Calculations on PtCu₂Al in P2/m, No. 10 with PBE yield a mass per unit volume of 10.65 g/cc, a mean nearest-neighbour distance of 2.612 angstrom, an a of 4.402 angstrom, a b-axis lattice constant of 2.813 angstrom, a c-axis lattice parameter of 4.605 angstrom and a ∠(a, c) of the conventional cell of 107.3 °.
With PBE, we obtain for TaVC in P3m1, No. 156 a mass per unit volume of 10.77 g/cc, a mean nearest-neighbour distance of 2.106 angstrom, an a of 3.028 angstrom, a c-axis lattice parameter of 23.69 angstrom and a V-site bond length averaged over the 3 nearest neighbours of 2.060 angstrom.
With PBE, we obtain for In4NPAs2 in R3m a mass per unit volume of 5.380 g/cc, a mean nearest-neighbour distance of 2.467 angstrom, an a of 4.136 angstrom, a c-axis lattice parameter of 40.89 angstrom and a mean radius of the first coordination shell around the indium site of 2.530 angstrom.
Calculations on LiH in Fm-3m (+1.5% uniaxial strain along [110]) with PBE yield a mass per unit volume of 0.816 g/cc, a mean nearest-neighbour distance of 1.994 angstrom, a d_min(H–first shell) of 1.994 angstrom, a first-shell H bond distance (max.) of 2.014 angstrom and an average lateral strain of -0.097 %. In experiments on unstrained LiH (rock-salt, Fm-3m), the density is 0.8 g/cm³.
Calculations on GaInBAs₃ in P6₃mc, No. 186 with PBE+D3(BJ) yield a mass per unit volume of 6.262 g/cc, a mean nearest-neighbour distance of 2.381 angstrom, an a of 3.485 angstrom, a c-axis lattice parameter of 21.18 angstrom and a mean radius of the first coordination shell around the indium site of 2.292 angstrom.
With PBE+D3(BJ), we obtain for AlVTe₄ in P6̄m2, No. 187 a mass per unit volume of 6.485 g/cc, a mean nearest-neighbour distance of 2.743 angstrom, an a of 3.657 angstrom, a c-axis lattice parameter of 13.01 angstrom and an Al-site bond length averaged over the 6 nearest neighbours of 2.777 angstrom.
With r2SCAN, we obtain for Ag2CdGeS4 in Pmn21 a mass per unit volume of 4.778 g/cc, a mean nearest-neighbour distance of 2.339 angstrom, an a of 7.793 angstrom, a b-axis lattice constant of 7.089 angstrom, a c-axis lattice parameter of 6.656 angstrom and an Ag-site bond length averaged over the 4 nearest neighbours of 2.549 angstrom. Measurements on it find a density of 4.8334 g/cm³ (orthorhombic, Pmn2_1, X-ray density).
Calculations on TiTa4Ru5 in P4/mmm with r2SCAN yield a mass per unit volume of 13.67 g/cc, a mean nearest-neighbour distance of 2.708 angstrom, an a of 3.057 angstrom, a c-axis lattice parameter of 16.59 angstrom and a Ta-site bond length averaged over the 14 nearest neighbours of 2.919 angstrom.
With PBEsol, we obtain for ZrSi in P6₃/mmc, No. 194 a mass per unit volume of 4.140 g/cc, a mean nearest-neighbour distance of 2.625 angstrom, an a of 4.588 angstrom, a c-axis lattice parameter of 5.250 angstrom and a shortest Zr nearest-neighbor distance of 2.625 angstrom. In the lab, ZrSi (phase not stated) shows a density of 5.56 g/cm³ (X-ray).
With PBEsol, we obtain for Co₃PbN in Pm3̄m, No. 221 a mass per unit volume of 11.50 g/cc, a mean nearest-neighbour distance of 2.089 angstrom, an a of 3.859 angstrom and a Pb-site bond length averaged over the 12 nearest neighbours of 2.729 angstrom.
Calculations on Ge₃As₄ in P31c, No. 159 with PBEsol yield a mass per unit volume of 5.049 g/cc, a mean nearest-neighbour distance of 2.464 angstrom, an a of 10.32 angstrom, a c-axis lattice parameter of 7.387 angstrom and an As-site bond length averaged over the 3 nearest neighbours of 2.491 angstrom.
Calculations on Fe in Fm-3m with PBEsol (remark: doubtful) yield a mass per unit volume of 9.409 g/cc, a mean nearest-neighbour distance of 2.407 angstrom, an a of 3.403 angstrom and a Fe-site bond length averaged over the 12 nearest neighbours of 2.407 angstrom. As measured, it has a = 3.59 Å (γ, fcc). As measured, Fe (α, Im-3m) has a density of 7.87 g/cm³.
Calculations on Au3Sb in P-6m2 with PBEsol yield a mass per unit volume of 15.41 g/cc, a mean nearest-neighbour distance of 2.874 angstrom, an a of 3.097 angstrom, a c-axis lattice parameter of 9.242 angstrom and a shortest Au nearest-neighbor distance of 2.826 angstrom.
Calculations on RhCoNi2 in C2/m with PBEsol yield a mass per unit volume of 10.20 g/cc, a mean nearest-neighbour distance of 2.484 angstrom, an a of 8.362 angstrom, a b-axis lattice constant of 2.548 angstrom, a c-axis lattice parameter of 4.340 angstrom and a ∠(a, c) of the conventional cell of 100.6 °.
With LDA, we obtain for delafossite AuAlO₂ in R3̄m, No. 166 a mass per unit volume of 9.829 g/cc, a mean nearest-neighbour distance of 1.951 angstrom, an a of 2.874 angstrom and a c-axis lattice parameter of 18.14 angstrom.
With PBE+D3(BJ), we obtain for ReSSe in R3m, No. 160 a mass per unit volume of 9.231 g/cc, a mean nearest-neighbour distance of 2.436 angstrom, an a of 3.127 angstrom, a c-axis lattice parameter of 18.94 angstrom and a Re-site bond length averaged over the 6 nearest neighbours of 2.472 angstrom.
Calculations on Sn₂Pb₃Si₃ in R3m, No. 160 with PBE yield a mass per unit volume of 6.047 g/cc, a mean nearest-neighbour distance of 2.722 angstrom, an a of 4.482 angstrom, a c-axis lattice parameter of 44.67 angstrom and a Pb-site bond length averaged over the 4 nearest neighbours of 2.789 angstrom.
With PBE, we obtain for CsRbPdHgI6 in P42/mmc a mass per unit volume of 4.787 g/cc, a mean nearest-neighbour distance of 2.996 angstrom, an a of 8.639 angstrom and a c-axis lattice parameter of 11.96 angstrom.
With PBE, we obtain for Sc₂InBN₄ in P3m1, No. 156 a mass per unit volume of 4.294 g/cc, a mean nearest-neighbour distance of 1.920 angstrom, an a of 3.419 angstrom, a c-axis lattice parameter of 10.37 angstrom and a B-site bond length averaged over the 4 nearest neighbours of 1.878 angstrom.
Calculations on AuSn in R3̄m, No. 166 with PBEsol yield a mass per unit volume of 11.77 g/cc, a mean nearest-neighbour distance of 2.833 angstrom, an a of 3.754 angstrom, a c-axis lattice parameter of 10.95 angstrom and a shortest Au nearest-neighbor distance of 2.833 angstrom. Experimentally, AuSn (δ, P63/mmc) has a density of 11700 kg/m³.
Calculations on Zr₂SSe₃ in P3̄m1, No. 164 with PBE+D3(BJ) yield a mass per unit volume of 5.303 g/cc, a mean nearest-neighbour distance of 2.658 angstrom, an a of 3.634 angstrom, a c-axis lattice parameter of 24.72 angstrom and a Zr-site bond length averaged over the 6 nearest neighbours of 2.671 angstrom.
With PBE, we obtain for Ga₄AlSb₅ in R3m, No. 160 a mass per unit volume of 5.048 g/cc, a mean nearest-neighbour distance of 2.692 angstrom, an a of 4.401 angstrom, a c-axis lattice parameter of 53.82 angstrom and a Sb-site bond length averaged over the 4 nearest neighbours of 2.694 angstrom.
Calculations on InAl₅P₆ in P31m, No. 157 with PBE yield a mass per unit volume of 2.783 g/cc, a mean nearest-neighbour distance of 2.395 angstrom, an a of 6.814 angstrom, a c-axis lattice parameter of 6.463 angstrom and a mean radius of the first coordination shell around the phosphorus site of 2.409 angstrom.
With PBE, we obtain for Sn₃Si in P3m1, No. 156 a mass per unit volume of 4.965 g/cc, a mean nearest-neighbour distance of 2.697 angstrom, an a of 4.476 angstrom, a c-axis lattice parameter of 7.407 angstrom and a Sn-site bond length averaged over the 4 nearest neighbours of 2.778 angstrom.